{"formula": "bare copper(111)", "case": "reaction Ru(tmm)(CO)3 → Ru(tmm)(CO)2* + CO* (Ru(tmm)(CO)3 = tricarbonyl(trimethylenemethane)ruthenium) at a full inhibitor layer of pivalic acid (bound by tBuCOOH → C5H9O2* + ½ H2; 3.4 per nm²), 1.48 nm² cell, gas at 10 Pa", "xc": "transition-state theory on rev-vdW-DF2//r²SCAN+rVV10", "remark": "not checked against measurements; an unconfirmed saddle; the inhibitors move aside, over an unknown barrier; with estimated vibrations", "log10 of the rate constant from the adsorbed state in s⁻¹ at 250 °C": -13.5, "decadic logarithm of the reverse reaction rate constant, k in s⁻¹, at 250 °C": 2.1, "log10 of the site-normalised forward rate (s⁻¹) at 250 °C, reverse step neglected": -24.1}
{"formula": "OH-terminated amorphous HfO2 (6.7 OH nm⁻²)", "case": "reaction Hf(NMe2)4 → HfC8H24N4(H)* (in which the surface's O-H bond parts, with what it took from the surface in brackets; Hf(NMe2)4 = tetrakis(dimethylamido)hafnium) at a full inhibitor layer of FC6H4NH2 (bound by FC6H4NH2 + OH* → C6H5NF* + H2O; 3.3 per nm²), less one molecule per cell,, 1.19 nm² cell, gas at 10 Pa", "xc": "transition-state theory on HSE06-D3(BJ)//r²SCAN+rVV10", "remark": "not checked against measurements; from a constrained structure, not a true saddle; one patch of a glass that a learned potential made; with estimated vibrations", "log10 of the rate constant from the adsorbed state in s⁻¹ at 250 °C": 8.6}
{"formula": "amorphous SiO2 with 4.1 OH per nm²", "case": "reaction O-[C3H9Si]* + NiCp2 → O-Ni(C5H5)* + [C3H9Si]C5H5 (NiCp2 = bis(cyclopentadienyl)nickel) at a full inhibitor layer of (dimethylamino)trimethylsilane (bound by SiMe3(NMe2) + H* → SiC3H9* + C2H7N; 2.8 per nm²), less one molecule per cell,, 1.45 nm² cell, gas at 10 Pa", "xc": "transition-state theory on ωB97M-V//r²SCAN+rVV10", "remark": "not checked against measurements; a higher saddle may lie on the way; an unconfirmed saddle; one patch of a glass that a learned potential made; the slab has a lower form; with estimated vibrations", "log10 of the rate constant from the adsorbed state in s⁻¹ at 250 °C": -20.6}
{"formula": "bare tungsten(110)", "case": "reaction W(CO)6 → W(CO)5* + CO* at a full inhibitor layer of butanethiol (bound by BuSH → C4H9S* + ½ H2; 6.1 per nm²), 1.48 nm² cell, gas at 10 Pa", "xc": "transition-state theory on rev-vdW-DF2//r²SCAN+rVV10", "remark": "not checked against measurements; from a constrained structure, not a true saddle; other bonds change too; the inhibitors move aside, over an unknown barrier; the top may be a constrained point on the way into the layer; with estimated vibrations", "log10 of the rate constant from the adsorbed state in s⁻¹ at 250 °C": -46.5}